Computed values

Crystal & Case & Method & Effective coordination number (ECN) of Tm & Average length of bonds to Tm [Å] & Effective coordination number (ECN) of Hf & Average length of bonds to Hf [Å] & Effective coordination number (ECN) of Zr & Average length of bonds to Zr [Å] \\
\hline
Hf$_{0.5}$Zr$_{0.5}$O$_2$ in the tetragonal P42/nmc structure with Tm replacing 6.25% of the cations, charge-balanced by vacancies on 1.56% of the O sites & stress-free, one quasi-random Hf15Zr15Tm2O63 cell & r2SCAN+rVV10 & 7.7 & 2.298 & 6.6 & 2.138 & 6.9 & 2.162 \\